Cu$_3$BiS$_4$ (copper bismuth sulfide) (Pmn2$_1$) by PBEsol => mean atomic volume 19.6 Å^3/atom
V-Rh compound VRh (P4/mmm), (110) face, d$_{slab}$ = 15.3 Å by r²SCAN => average nearest-neighbor distance 2.587 Å, film thickness (nucleus to nucleus) 13.44 Å, separation of the closest pair of atoms 2.477 Å
Y-Co-Zn compound YCo$_2$Zn (R3m) by PBEsol => a-axis length 3.981 Å, cell length c 14.29 Å, mass per unit volume 6.914 g/cm^3, average nearest-neighbor distance 2.478 Å, separation of the closest pair of atoms 2.300 Å
AuCrTe2 (R-3m), (11-20) surface, 5.9 Å film by HSE06 => near-Fermi-level density of states (DOS, window half-width ≈ 0.2 eV) 0.191 states/eV per atom, spin polarization near the Fermi level 99.13 %, maximum spin magnetic moment on a single atom 3.710 μB
Mg2Zn3SSe4 (R3m), Ag substituting for Mg (site 2 of 2), 1 in 8 by r²SCAN+rVV10 (remark: doubtful: the moment doesn't fit the electron count, so bands are partly filled on this k-mesh) => M$_{tot}$ per cell 0.771 μB, maximum spin magnetic moment on a single atom 0.145 μB
La$_3$BiO$_3$ (lanthanum bismuth oxide) (C2/m) by r²SCAN => a-axis length 13.94 Å, length of lattice vector b 4.168 Å, cell length c 12.40 Å
UFeSi (Pnma) by r²SCAN => near-Fermi-level density of states (DOS, window half-width ≈ 0.4 eV) 1.432 states/eV per atom
Ta-Rh-Pt compound TaRh$_6$Pt$_5$ (Cmmm), (010) face, d$_{slab}$ = 5.8 Å by LDA => near-Fermi-level density of states (DOS, window half-width ≈ 0.2 eV) 1.524 states/eV per atom
Ba-Rh-Au-Zn compound Ba$_4$Rh$_2$AuZn (P-6m2), (11-20) face, d$_{slab}$ = 9.0 Å by HSE06 => near-Fermi-level density of states (DOS, window half-width ≈ 0.2 eV) 0.514 states/eV per atom
Sc-Ir compound Sc$_5$Ir$_3$ (P-1), neutral $\mathrm{Ir_{i}}$, 32-atom supercell, Sc-rich conditions by PBEsol => formation enthalpy 1.74 eV
HfS2Cl2 (C2/m) by r²SCAN+D3(BJ) => threshold energy for strong absorption (10 per micrometer) 3.759 eV, reflectance at 589 nm 17.46 %, optical constant n at 589 nm 2.435, extinction coefficient κ (λ = 589 nm) 0.014, optical constant n at 193 nm 1.959, extinction coefficient κ (λ = 193 nm) 1.367
TaAu5 (P4/mmm), neutral Au vacancy (site 2 of 3), 24-atom cell by PBEsol => near-Fermi-level density of states (DOS, window half-width ≈ 0.4 eV) 0.471 states/eV per atom